Calculations on Sn3SiGe2C6 [Cm, No. 8] with DFT-PBE yield a formation enthalpy of 0.6 eV atom⁻¹. With MACE-MPA-0 (machine-learned potential), we obtain for Y3ScGaInN6 [Cm] a formation enthalpy of -1.1 eV atom⁻¹. Calculations on PtPdGe2 [Pmn21, No. 31] with DFT (r2SCAN) (remark: doubtful: it includes the strain energy of another functional's geometry) yield a formation enthalpy of -0.5 eV atom⁻¹. With PBE+D3(BJ), we obtain for a 2D sheet of ordered AlSe0.5S0.5 [P63mc, No. 186] (1-layer) a formation enthalpy of -0.7 eV atom⁻¹. Calculations on TaNbW2Se8 [Pmm2, No. 25] with r2SCAN+rVV10 (remark: doubtful: it includes the strain energy of another functional's geometry) yield a formation enthalpy of -0.8 eV atom⁻¹. With DFT-PBEsol, we obtain for TiTaSi2 [P-6m2] a formation enthalpy of -0.5 eV atom⁻¹. With DFT-PBEsol, we obtain for YLuSi2O7 [C2, No. 5] (remark: doubtful) a formation enthalpy of -3.3 eV atom⁻¹. With DFT-PBEsol, we obtain for strontium zinc oxysulfide (SrZnOS) [Cmcm, No. 63] a formation enthalpy of -1.8 eV atom⁻¹. With DFT-PBE, we obtain for Ga3Al2P4As [Imm2] a formation enthalpy of -0.5 eV atom⁻¹. Calculations on In2AlGaS2Se2 [Pm, No. 6] with PBE+rVV10L (remark: doubtful: it includes the strain energy of another functional's geometry) yield a formation enthalpy of -0.6 eV atom⁻¹. With PW91, we obtain for ZrTiSi2O8 [P-4m2, No. 115] a formation enthalpy of -2.9 eV atom⁻¹. Calculations on ZnHgB4C2Si2 [Pm, No. 6] with DFT-PBEsol yield a formation enthalpy of 0.4 eV atom⁻¹. Calculations on InGa2Al3P6 [P31m] with DFT-PBE yield a formation enthalpy of -0.5 eV atom⁻¹. With DFT (LDA), we obtain for CaNi2As2 [I4/mmm, No. 139] a formation enthalpy of -0.7 eV atom⁻¹. With DFT-PBEsol, we obtain for CaSnGeO5 [C2/c, No. 15] a formation enthalpy of -2.2 eV atom⁻¹. With DFT (LDA), we obtain for Mg2PtSi [P63/mmc, No. 194] a formation enthalpy of -0.7 eV atom⁻¹. Measurements on HfC (B1, Fm-3m) find a formation enthalpy of -230.3 kJ/mol, or -1.193 eV/atom (298 K). With DFT (LDA), we obtain for zinc-blende hafnium carbide (remark: doubtful: it includes the strain energy of another functional's geometry) a formation enthalpy of -0.3 eV atom⁻¹. With DFT-PBE, we obtain for TiPdGe [P-62m, No. 189] (remark: doubtful: it includes the strain energy of another functional's geometry) a formation enthalpy of -0.6 eV atom⁻¹. Calculations on Pb3SnTe3S [P4/mmm, No. 123] with MACE-MPA-0 (machine-learned potential) yield a formation enthalpy of -0.4 eV atom⁻¹. Calculations on lanthanum copper oxysulfide (LaCuOS) [P4/nmm, No. 129] with PBE+D3(BJ) (remark: doubtful: it includes the strain energy of another functional's geometry) yield a formation enthalpy of -2.1 eV atom⁻¹. With DFT (r2SCAN), we obtain for MgGeTiSnO6 [R3, No. 146] a formation enthalpy of -2.3 eV atom⁻¹. Calculations on Ga5N2PAs2 [Cm] with PW91 (remark: doubtful: it includes the strain energy of another functional's geometry) yield a formation enthalpy of -0.2 eV atom⁻¹. Calculations on SnGeSi8 [P1] with DFT-PBE (remark: doubtful: it includes the strain energy of another functional's geometry) yield a formation enthalpy of 0.1 eV atom⁻¹. With DFT (r2SCAN), we obtain for In2ScAlN4 [Cm] (remark: doubtful: it includes the strain energy of another functional's geometry) a formation enthalpy of -0.8 eV atom⁻¹.